DFT results

the aqueous equilibrium [Ru(H2O)6]³⁺ + C5H7O2⁻ ⇌ [Ru(C5H7O2)(H2O)4]²⁺ + 2 H2O, ligand, in any protonation state: acetylacetonate / r2SCAN-D4/SMD//B3LYP-D4 with no outer waters (remark: the same calculation in ωB97M-V/SMD missed its lab check; the method's mean absolute error on like measurements is 8.8 log units) / log10 K_assoc at T = 25 °C: 32.0
the aqueous equilibrium [Al(H2O)6]³⁺ + C2O4²⁻ ⇌ [Al(C2O4)(H2O)4]⁺ + 2 H2O, ligand, in any protonation state: oxalate / PBE0-D3(BJ)/SMD//B3LYP-D4 with no outer waters (remark: the same calculation in ωB97M-V/SMD missed its lab check; the method's mean absolute error on like measurements is 8.8 log units) / log10 K_assoc at T = 25 °C: 23.5
formation of [CrF2(H2O)4]⁺ from [CrF(H2O)5]²⁺ and F⁻ in water with loss of H2O / ωB97M-V/C-PCM//B3LYP-D4 with no outer waters (remark: the same calculation in ωB97M-V/SMD missed its lab check) / log10 K_assoc at T = 25 °C: 25.9
reaction [Cu(H2O)4]⁺ + CH3S⁻ ⇌ [Cu(CH3S)(H2O)2] + 2 H2O in aqueous solution, ligand, in any protonation state: methanethiolate / r2SCAN-D4/SMD//B3LYP-D4 with no outer waters (remark: the same calculation in ωB97M-V/SMD missed its lab check; the method's mean absolute error on like measurements is 8.8 log units) / log10 K_assoc at T = 25 °C: 23.8
formation of [Co(C2O4)(H2O)4]⁺ from [Co(H2O)6]³⁺ and C2O4²⁻ in aqueous solution with release of 2 H2O, ligand, in any protonation state: oxalate / PBE0-D3(BJ)/SMD//B3LYP-D4 with 12 explicit outer waters (remark: the same calculation in ωB97M-V/SMD missed its lab check; the method's mean absolute error on like measurements is 2.2 log units) / log10 K_assoc at T = 25 °C: 14.6
the aqueous equilibrium [In(H2O)6]³⁺ + C2H2N3⁻ ⇌ [In(C2H3N3)(OH)(H2O)4]²⁺ + H2O, ligand, in any protonation state: 1,2,4-triazole / ωB97M-V/C-PCM//B3LYP-D4 with no outer waters (remark: the same calculation in ωB97M-V/SMD missed its lab check) / log10 K_assoc at T = 25 °C: 26.2
aqueous complex formation ([Co(H2O)6]^2+ + CHO2^- = [Co(CHO2)(H2O)5]^+ + H2O), ligand, in any protonation state: formate / r2SCAN-D4/SMD//B3LYP-D4 with no outer waters (remark: the same calculation in ωB97M-V/SMD missed its lab check; the method's mean absolute error on like measurements is 8.8 log units) / log10 K_assoc at T = 25 °C: 7.1
the aqueous equilibrium [VF6]⁻ + F⁻ ⇌ [VF7]²⁻ / LC-ωPBE-D3(BJ)/SMD//B3LYP-D4 with no outer waters (remark: the same calculation in ωB97M-V/SMD missed its lab check; the method's mean absolute error on like measurements is 8.8 log units) / log10 K_assoc at T = 25 °C: -10.4
aqueous-phase ligand exchange between [IrCl3(H2O)3] and Cl⁻ yielding [IrCl4(H2O)2]⁻ + H2O / LC-ωPBE-D3(BJ)/SMD//B3LYP-D4 with no outer waters (remark: the same calculation in ωB97M-V/SMD missed its lab check; the method's mean absolute error on like measurements is 8.8 log units) / log10 K_assoc at T = 25 °C: 8.2
formation of [IrCl2(H2O)4]⁺ from [IrCl(H2O)5]²⁺ and Cl⁻ in water with loss of H2O / ωB97M-V/SMD//B3LYP-D4 with no outer waters (remark: this method missed its lab check; the method's mean absolute error on like measurements is 8.1 log units; a structure keeps a stray imaginary mode) / log10 K_assoc at T = 25 °C: 11.9 / standard reaction free energy ΔG° at 25 °C: -67.7 kJ mol⁻¹
[Cu(NH3)3(H2O)2]²⁺(aq) + NH3(aq) ⇌ [Cu(NH3)4(H2O)2]²⁺(aq) / ωB97M-V/SMD//B3LYP-D4 with no outer waters (remark: this method missed its lab check; the method's mean absolute error on like measurements is 8.1 log units) / log10 K_assoc at T = 25 °C: 4.5 / standard reaction free energy ΔG° at 25 °C: -25.5 kJ mol⁻¹
aqueous-phase complexation of [TiF4(H2O)2]⁻ with F⁻ yielding [TiF5(H2O)]²⁻ and H2O / PBE0-D3(BJ)/SMD//B3LYP-D4 with 12 explicit outer waters (remark: the same calculation in ωB97M-V/SMD missed its lab check; the method's mean absolute error on like measurements is 2.2 log units) / log10 K_assoc at T = 25 °C: -1.9
[Cu(NO3)(H2O)5]⁺(aq) + NO3⁻(aq) ⇌ [Cu(NO3)2(H2O)4](aq) + H2O, ligand, in any protonation state: nitrate / ωB97M-V/SMD//B3LYP-D4 with 12 explicit outer waters (remark: this method missed its lab check; the method's mean absolute error on like measurements is 1.8 log units) / log10 K_assoc at T = 25 °C: 0.4 / standard reaction free energy ΔG° at 25 °C: -2.1 kJ mol⁻¹
the aqueous equilibrium [Y(H2O)8]³⁺ + Cl⁻ ⇌ [YCl(H2O)7]²⁺ + H2O / r2SCAN-D4/SMD//B3LYP-D4 with no outer waters (remark: the same calculation in ωB97M-V/SMD missed its lab check; the method's mean absolute error on like measurements is 8.8 log units) / log10 K_assoc at T = 25 °C: 6.1
aqueous binding of C3H2O4²⁻ to [Mn(H2O)6]²⁺ yielding [Mn(C3H2O4)(H2O)4] + 2 H2O, ligand, in any protonation state: malonate / ωB97M-V/C-PCM//B3LYP-D4 with no outer waters (remark: the same calculation in ωB97M-V/SMD missed its lab check) / log10 K_assoc at T = 25 °C: 18.9
aqueous complexation reaction [Ti(H2O)6]³⁺ + F⁻ = [TiF(H2O)5]²⁺ + H2O / PBE0-D3(BJ)/SMD//B3LYP-D4 with no outer waters (remark: the same calculation in ωB97M-V/SMD missed its lab check; the method's mean absolute error on like measurements is 8.8 log units) / log10 K_assoc at T = 25 °C: 28.3
formation of [Mn(C2H7NO)(H2O)4]²⁺ from [Mn(H2O)6]²⁺ and C2H7NO with release of 2 H2O in aqueous solution, ligand, in any protonation state: ethanolamine / PBE0-D3(BJ)/SMD//B3LYP-D4 with no outer waters (remark: the same calculation in ωB97M-V/SMD missed its lab check; the method's mean absolute error on like measurements is 8.8 log units) / log10 K_assoc at T = 25 °C: 5.1
formation of [In(C4H4O6)(H2O)4]⁺ from [In(H2O)6]³⁺ and C4H4O6²⁻ in aqueous solution with release of 2 H2O, ligand, in any protonation state: L-tartrate / ωB97M-V/SMD//B3LYP-D4 with no outer waters (remark: this method missed its lab check; the method's mean absolute error on like measurements is 8.1 log units) / log10 K_assoc at T = 25 °C: 14.6 / standard reaction free energy ΔG° at 25 °C: -83.4 kJ mol⁻¹
aqueous-phase conversion of [Fe(C2H9N2)(OH)(H2O)4]³⁺ to [Fe(C2H8N2)2(H2O)2]³⁺ by uptake of neutral C2H8N2 and loss of 3 H2O, ligand, in any protonation state: ethylenediamine / ωB97M-V/C-PCM//B3LYP-D4 with no outer waters (remark: the same calculation in ωB97M-V/SMD missed its lab check) / log10 K_assoc at T = 25 °C: 11.3
formation of [Sc(C4H4O6)(H2O)4]⁺ from [Sc(H2O)7]³⁺ and C4H4O6²⁻ in aqueous solution with release of 3 H2O, ligand, in any protonation state: L-tartrate / ωB97M-V/SMD//B3LYP-D4 with no outer waters (remark: this method missed its lab check; the method's mean absolute error on like measurements is 8.1 log units) / log10 K_assoc at T = 25 °C: 18.8 / standard reaction free energy ΔG° at 25 °C: -107.4 kJ mol⁻¹
aqueous complex formation ([Co(H2O)6]^2+ + C6H5O^- = [Co(C6H5O)(H2O)5]^+ + H2O), ligand, in any protonation state: phenolate / r2SCAN-D4/SMD//B3LYP-D4 with no outer waters (remark: the same calculation in ωB97M-V/SMD missed its lab check; the method's mean absolute error on like measurements is 8.8 log units) / log10 K_assoc at T = 25 °C: 9.5
aqueous complexation reaction [In(H2O)6]³⁺ + F⁻ = [InF(H2O)5]²⁺ + H2O / ωB97M-V/SMD//B3LYP-D4 with 12 explicit outer waters plus a DLPNO-CCSD(T) correction found without them (remark: the same calculation in ωB97M-V/SMD missed its lab check; the method's mean absolute error on like measurements is 2.3 log units) / log10 K_assoc at T = 25 °C: 7.2
formation of [Al(C6H4O2)(H2O)4]⁺ from [Al(H2O)6]³⁺ and C6H4O2²⁻ in aqueous solution with release of 2 H2O, ligand, in any protonation state: catecholate / ωB97M-V/SMD//B3LYP-D4 with no outer waters (remark: this method missed its lab check; the method's mean absolute error on like measurements is 8.1 log units) / log10 K_assoc at T = 25 °C: 41.8 / standard reaction free energy ΔG° at 25 °C: -238.7 kJ mol⁻¹
aqueous binding of C4H4O6²⁻ to [Ca(H2O)9]²⁺ yielding [Ca(C4H4O6)(H2O)5] + 4 H2O, ligand, in any protonation state: L-tartrate / PBE0-D3(BJ)/SMD//B3LYP-D4 with no outer waters (remark: the same calculation in ωB97M-V/SMD missed its lab check; the method's mean absolute error on like measurements is 8.8 log units) / log10 K_assoc at T = 25 °C: 10.6